r2SCAN run on In₄PAsSb₂ (space group I4̄2m), neutral arsenic self-interstitial (Asᵢ), 32-atom cell, chemical potentials of the pure elements (remark: doubtful) finished: ΔEf = 2.1 eV
rev-vdW-DF2 run on Y₈SiTe₃Se₃ (space group R3̄m), neutral antisite selenium on the tellurium sublattice (Se_Te), 30-atom cell, chemical potentials of the pure elements (remark: doubtful: it includes the strain energy of another functional's geometry) finished: ΔEf = -0.9 eV
LDA run on Cu3AsSe4 (space group Pmn21), neutral Cu-on-As antisite, 32-atom cell, from the pure elements (remark: doubtful: it includes the strain energy of another functional's geometry) finished: ΔEf = 0.1 eV
PET-OMat-S (machine-learned potential) run on TlRbClBr (space group P4/mmm), neutral rubidium vacancy defect (Vac_Rb), 32-atom cell, chemical potentials of the pure elements finished: ΔEf = 3.4 eV
r2SCAN run on Hg₆SSe₂Te₃ (space group P1), neutral antisite selenium on the tellurium sublattice (Se_Te) (site 1 of 3), 36-atom cell, chemical potentials of the pure elements (remark: doubtful: it includes the strain energy of another functional's geometry) finished: ΔEf = -0.2 eV
r2SCAN run on In5AlPSb5 (space group P1), neutral In vacancy (site 5 of 5), 36-atom cell, from the pure elements (remark: doubtful) finished: ΔEf = 2.4 eV
r2SCAN+SOC run on W₃NbTa₂ (space group Cmmm), neutral antisite tungsten on the tantalum sublattice (W_Ta) (site 2 of 3), 36-atom cell, chemical potentials of the pure elements (remark: doubtful: it includes the strain energy of another functional's geometry) finished: ΔEf = -0.1 eV
PBEsol run on Al₈Ir₄V₃ (space group Pm3̄m), neutral iridium vacancy defect (Va_Ir) (14-fold site), 30-atom cell, chemical potentials of the pure elements finished: ΔEf = 3.2 eV
PBEsol run on CoFrBr₃ (space group P6₃/mmc), neutral cobalt vacancy defect (Vac_Co), 30-atom cell, chemical potentials of the pure elements finished: ΔEf = 1.0 eV
PET-OMat-S (machine-learned potential) run on Mg2PbSnSe4 (space group Pmm2), neutral Pb-on-Sn antisite, 32-atom cell, from the pure elements finished: ΔEf = -0.3 eV
BLYP run on Zn₃LaN₃ (space group P6₃/mmc), neutral zinc vacancy defect (Vac_Zn) (3-fold site), 42-atom cell, chemical potentials of the pure elements (remark: doubtful: it includes the strain energy of another functional's geometry) finished: ΔEf = 3.3 eV
HSE06 run on La₂MgGeO₆ (space group R3̄), neutral antisite magnesium on the lanthanum sublattice (Mg_La), 30-atom cell, chemical potentials of the pure elements (remark: doubtful: it includes the strain energy of another functional's geometry) finished: ΔEf = 6.5 eV
PET-OMat-S (machine-learned potential) run on cubic Laves phase Co₂Zr, neutral zirconium vacancy defect (Vac_Zr), Co-rich limit, 24-atom supercell finished: ΔEf = 0.6 eV
optB88-vdW run on Al₄CoTi (space group Amm2), neutral antisite aluminum on the cobalt sublattice (Al_Co), 36-atom cell, chemical potentials of the pure elements (remark: doubtful: it includes the strain energy of another functional's geometry) finished: ΔEf = 1.0 eV
r2SCAN run on Sr2AuCu3Sn4 (space group P-4m2), neutral Sn vacancy (site 1 of 3), 30-atom cell, from the pure elements finished: ΔEf = 1.2 eV
HSE06 run on GaNb₅Sb₂ (space group C2/c), neutral antimony vacancy defect (Vac_Sb), 32-atom cell, chemical potentials of the pure elements (remark: doubtful: it includes the strain energy of another functional's geometry) finished: ΔEf = 4.0 eV
SevenNet-0 (machine-learned potential) run on Tl₂ThF₆ (space group P6̄2m), neutral fluorine vacancy defect (Vac_F) (1-fold site), 27-atom cell, chemical potentials of the pure elements finished: ΔEf = 4.1 eV
SCAN+rVV10 run on sodium metatantalate (NaTaO₃) (space group Cmcm), neutral antisite tantalum on the sodium sublattice (Ta_Na) (4-fold site), 40-atom cell, chemical potentials of the pure elements (remark: doubtful: it includes the strain energy of another functional's geometry) finished: ΔEf = 4.8 eV
r2SCAN run on Pd₃PtTe₈ (space group C2/m), neutral antisite platinum on the palladium sublattice (Pt_Pd) (site 1 of 2), 36-atom cell, chemical potentials of the pure elements finished: ΔEf = -0.3 eV
PBEsol+D3(BJ) run on Ga₉Ag₃Sr (space group P1̄), neutral gallium vacancy defect (Vac_Ga) (5-fold site), 26-atom cell, chemical potentials of the pure elements (remark: doubtful: it includes the strain energy of another functional's geometry) finished: ΔEf = 0.9 eV
optB88-vdW run on Mg2Al2Se3Te2 (space group P-3m1), neutral Xe interstitial, 63-atom cell, from the pure elements (remark: doubtful: it includes the strain energy of another functional's geometry) finished: ΔEf = 3.7 eV
PET-OMat-S (machine-learned potential) run on ZnO (space group Pbca), neutral Zn interstitial, 32-atom cell, Zn-rich finished: ΔEf = 2.8 eV
PBEsol run on AlGa₂Pd₄Ca (space group R3̄m), neutral antisite aluminum on the gallium sublattice (Al_Ga), 32-atom cell, chemical potentials of the pure elements (remark: doubtful: a reported test of magnetic order or of stability may not show what is said of it) finished: ΔEf = -0.5 eV
LDA run on HgB₂SnO₆ (space group R3̄), neutral boron vacancy defect (Vac_B), 40-atom cell, chemical potentials of the pure elements (remark: doubtful: it includes the strain energy of another functional's geometry) finished: ΔEf = 10.8 eV